DFT results

- Zr3Ti2NbSn2Pb [Amm2]: LAK density of states within about 0.4 eV of the Fermi level 0.597 states/eV per atom
- Pd₂AgCu₅ [I4/mmm]: HSE06 density of states within about 0.4 eV of the Fermi level 0.231 states/eV per atom
- K4CdCl6 [R-3c], neutral Cd-on-K antisite (8-fold site), 44-atom cell: PBEsol net spin moment of the cell 1 μB, largest spin moment on one atom 0.431 μB
- Sr8MgIn2 [Immm], Al substituting for In, 1 in 6: r2SCAN+SOC (remark: doubtful: it includes the strain energy of another functional's geometry) substitution energy 0.96 eV